| formula | symmetry | case | method | remark | result |
|---|---|---|---|---|---|
| monoclinic W$_2$NbS$_5$Se | Cm, no. 8 | 2D sheet, 2 layers thick | rev-vdW-DF2 | - | electronic density of states near the Fermi level (within about 0.2 eV) 0.378 states/eV per atom |
| SnGe | F-43m | - | PW91 | doubtful | electronic density of states near the Fermi level (within about 0.2 eV) 0.060 states/eV per atom |
| tungsten dioxide | - | (110) thin film, approx. thickness 10 Å, S instead of the outermost O | PBEsol | - | electronic density of states near the Fermi level (within about 0.2 eV) 0.426 states/eV per atom |
| monoclinic Ni$_2$Mo$_2$W(100) slab | C2/m, no. 12 | slab thickness = 4.0 Å | PBE | - | electronic density of states near the Fermi level (within about 0.2 eV) 1.120 states/eV per atom |
| tetragonal BiSn(100) slab | I-4m2, no. 119 | slab thickness = 12.4 Å | LDA | - | electronic density of states near the Fermi level (within about 0.2 eV) 0.491 states/eV per atom |
| tetragonal Al$_2$CuNi(110) slab | P4/mmm, no. 123 | slab thickness = 8.2 Å | PBEsol | - | electronic density of states near the Fermi level (within about 0.2 eV) 0.367 states/eV per atom |
| Fe2CoNi | Pmma | (100) surface, 7.0 Å film | PBEsol | - | electronic density of states near the Fermi level (within about 0.2 eV) 1.164 states/eV per atom; spin polarisation of the electronic states near the Fermi level -60.21 %; largest local spin magnetic moment μ$_{spin}$ 2.875 Bohr magnetons |
| Ag$_2$Li | - | (001) thin film, t$_{film}$ ≈ 14 Å, surface ∥ parent {0001}_hex, Cu replacing the outermost Ag | PBE+D3(BJ) | - | electronic density of states near the Fermi level (within about 0.2 eV) 0.297 states/eV per atom |
| hexagonal Co$_2$Fe(11-20) slab | P-6m2, no. 187 | slab thickness = 6.1 Å | LDA | - | electronic density of states near the Fermi level (within about 0.2 eV) 1.107 states/eV per atom; spin polarisation of the electronic states near the Fermi level -46.13 %; largest local spin magnetic moment μ$_{spin}$ 2.758 Bohr magnetons |
| hexagonal SnMn$_3$(0001) slab | P6$_3$/mmc, no. 194 | slab thickness = 6.4 Å | PBE | - | electronic density of states near the Fermi level (within about 0.2 eV) 1.199 states/eV per atom; spin polarisation of the electronic states near the Fermi level -11.39 %; largest local spin magnetic moment μ$_{spin}$ 2.360 Bohr magnetons |
| monoclinic AlCu$_3$(010) slab | P2$_1$/m, no. 11 | slab thickness = 4.0 Å | r²SCAN | doubtful | electronic density of states near the Fermi level (within about 0.2 eV) 0.358 states/eV per atom |
| ZrN | P63/mmc | (10-10) surface, 10.9 Å film | LDA | - | electronic density of states near the Fermi level (within about 0.2 eV) 0.396 states/eV per atom |
| gold(311) slab | - | slab thickness = 13.8 Å | PBE+D3(BJ) | - | electronic density of states near the Fermi level (within about 0.2 eV) 0.298 states/eV per atom |
| SnAuNi$_2$ | - | (110) thin film, approx. thickness 9 Å, Bi instead of the outermost Sn | PBEsol | - | electronic density of states near the Fermi level (within about 0.2 eV) 0.627 states/eV per atom |
| tetragonal WSi2 | I4/mmm | (001) surface, 15.7 Å film | PBEsol | - | electronic density of states near the Fermi level (within about 0.2 eV) 0.380 states/eV per atom |
| Ta | Im-3m | (001) surface, 6.6 Å film | PBE | - | electronic density of states near the Fermi level (within about 0.2 eV) 1.204 states/eV per atom |
| monoclinic CuAl$_2$(100) slab | C2/m, no. 12 | slab thickness = 20.1 Å | PBEsol+D3 | - | electronic density of states near the Fermi level (within about 0.2 eV) 0.336 states/eV per atom |
| tungsten(110) slab | - | slab thickness = 8.9 Å | PW91 | - | electronic density of states near the Fermi level (within about 0.2 eV) 0.737 states/eV per atom |
| CsCl-type nickel monoaluminide(110) slab | - | slab thickness = 8.2 Å | PBEsol | - | electronic density of states near the Fermi level (within about 0.2 eV) 0.511 states/eV per atom |
| β-brass (ZnCu) | - | (110) facet, slab thickness = 6.3 Å | revPBE+D3(BJ) | - | electronic density of states near the Fermi level (within about 0.2 eV) 0.372 states/eV per atom |
| tetragonal cupric oxide(101) slab | P4$_2$/mmc, no. 131 | slab thickness = 12.6 Å | LDA | - | electronic density of states near the Fermi level (within about 0.2 eV) 0.617 states/eV per atom |
| orthorhombic SnCa | Cmcm, no. 63 | - | PBEsol | - | electronic density of states near the Fermi level (within about 0.2 eV) 0.511 states/eV per atom |
| L12 Co$_3$Nb(111) slab | - | slab thickness = 6.2 Å | PBEsol | - | electronic density of states near the Fermi level (within about 0.2 eV) 1.767 states/eV per atom |
| hexagonal MoVN$_2$ | P-6m2, no. 187 | - | r²SCAN | - | electronic density of states near the Fermi level (within about 0.2 eV) 0.538 states/eV per atom |